{"compound": "bixbyite In2O3", "space_group": "Ia-3", "system": "Os on In's site, on the In site with 6 O neighbours at a mean 2.18 Å, net spin 2 μB at charge +3 and 3 μB at charge +2, in a metastable form at charge +3", "method": "HISS", "remark": "the carrier changes its orbital on the way; such barriers missed their lab check, and real ones can be far lower", "classical capture barrier from the configuration-coordinate curves (electron capture at charge +3) [eV]": 1.00, "Marcus capture barrier (electron capture at charge +3) [eV]": 1.11}
{"compound": "α-gallium nitride", "system": "complex of a vacant gallium site and zinc substituting for gallium, overall spin moment 2 μB when the defect charge is 0, 3 μB when it is -1, metastable arrangement when it is 0", "method": "HISS", "remark": "the same atoms are lower as another defect; may be a broken-symmetry spin state; the spin is unsure; the carrier changes its orbital on the way; from an extrapolated curve; such barriers missed their lab check, and real ones can be far lower", "classical capture barrier from the configuration-coordinate curves (hole capture at charge -1) [eV]": 0.30}
{"compound": "rutile TiO2", "space_group": "P42/mnm", "system": "Rh on Ti's site, net spin 3 μB at charge +2 and 2 μB at charge +1", "method": "DD-r2SCAN", "remark": "depends on the cell's size; from an extrapolated curve; such barriers missed their lab check, and real ones can be far lower", "classical capture barrier from the configuration-coordinate curves (electron capture at charge +2) [eV]": 2.02, "Marcus capture barrier (electron capture at charge +2) [eV]": 1.26}
{"compound": "monoclinic zirconia", "system": "nitrogen substituting for oxygen, O site surrounded by 3 Zr atoms averaging 2.09 Å away, m_tot(q = +3) = 0 μB, m_tot(q = +2) = 1 μB, q = +2 not in its ground-state configuration", "method": "HSE06", "remark": "one charge is never the lowest (negative U); the spin is unsure; a lower electronic state was found; the carrier changes its orbital on the way; one vibration describes it poorly; from an extrapolated curve; such barriers missed their lab check, and real ones can be far lower", "classical capture barrier from the configuration-coordinate curves (electron capture at charge +3) [eV]": 0.03}
{"compound": "m-hafnium oxide", "system": "complex of a hydrogen interstitial defect and barium substituting for hafnium, overall spin moment 1 μB when the defect charge is 0, 0 μB when it is -1, metastable arrangement when it is -1", "method": "HSE06", "remark": "one charge is never the lowest (negative U); such barriers missed their lab check, and real ones can be far lower", "classical capture barrier from the configuration-coordinate curves (electron capture at charge 0) [eV]": 1.02, "Marcus capture barrier (electron capture at charge 0) [eV]": 1.52}
{"compound": "α-alumina", "space_group": "R-3c", "system": "rhenium substituting for aluminum, M_tot = 2 μ_B at q = +2, M_tot = 3 μ_B at q = +1", "method": "HISS", "remark": "such barriers missed their lab check, and real ones can be far lower", "classical capture barrier from the configuration-coordinate curves (hole capture at charge +1) [eV]": 0.36, "Marcus capture barrier (hole capture at charge +1) [eV]": 0.26}
{"compound": "diamond cubic silicon", "space_group": "Fd-3m", "system": "complex of substitutional platinum and substitutional boron, M_tot = 0 μ_B at q = +1, M_tot = 1 μ_B at q = 0", "method": "HISS", "remark": "from an extrapolated curve; such barriers missed their lab check, and real ones can be far lower", "classical capture barrier from the configuration-coordinate curves (electron capture at charge +1) [eV]": 1.82}
{"compound": "wurtzite ZnO", "space_group": "P63mc", "system": "P on O's site, net spin 0 μB at charge +7 and 1 μB at charge +6", "method": "HSE06", "remark": "it has rearranged away from the named sites; the same atoms are lower as another defect; an unsure charge correction; one vibration describes it poorly; from an extrapolated curve; such barriers missed their lab check, and real ones can be far lower", "classical capture barrier from the configuration-coordinate curves (electron capture at charge +7) [eV]": 0.61, "Marcus capture barrier (electron capture at charge +7) [eV]": 0.22, "Marcus capture barrier (hole capture at charge +6) [eV]": 0.20}
{"compound": "β-gallium oxide", "space_group": "C2/m", "system": "complex of a vacant oxygen site and nitrogen substituting for oxygen, on O bonded to 4 Ga at 2.01 Å on average and O bonded to 3 Ga at 1.87 Å on average, magnetization 1 μB per cell at charge 0 and 0 μB per cell at charge -1, not the lowest-energy form at charge 0", "method": "HSE06", "remark": "one charge is never the lowest (negative U); the host also self-traps holes; from an extrapolated curve; such barriers missed their lab check, and real ones can be far lower", "classical capture barrier from the configuration-coordinate curves (hole capture at charge -1) [eV]": 0.39}
{"compound": "cubic zinc selenide", "system": "vacant selenium site, M_tot = 0 μ_B at q = +2, M_tot = 1 μ_B at q = +1", "method": "HSE06", "remark": "one charge is never the lowest (negative U); one vibration describes it poorly; from an extrapolated curve; such barriers missed their lab check, and real ones can be far lower", "classical capture barrier from the configuration-coordinate curves (electron capture at charge +2) [eV]": 0.02, "Marcus capture barrier (electron capture at charge +2) [eV]": 0.04, "Marcus capture barrier (hole capture at charge +1) [eV]": 0.27}
{"compound": "cubic boron arsenide", "system": "hydrogen interstitial defect, overall spin moment 1 μB when the defect charge is 0, 0 μB when it is -1, metastable arrangement when it is -1", "method": "HSE06", "remark": "such barriers missed their lab check, and real ones can be far lower", "classical capture barrier from the configuration-coordinate curves (electron capture at charge 0) [eV]": 0.09, "Marcus capture barrier (electron capture at charge 0) [eV]": 0.03}
{"compound": "cubic yttrium oxide", "system": "titanium substituting for yttrium, at the Y site with 6 O neighbors (average distance 2.28 Å), spin moment 1 μB in the 0 charge state and 2 μB in the -1 charge state", "method": "r²SCAN", "remark": "from an extrapolated curve; such barriers missed their lab check, and real ones can be far lower", "classical capture barrier from the configuration-coordinate curves (electron capture at charge 0) [eV]": 0.17, "Marcus capture barrier (electron capture at charge 0) [eV]": 0.18}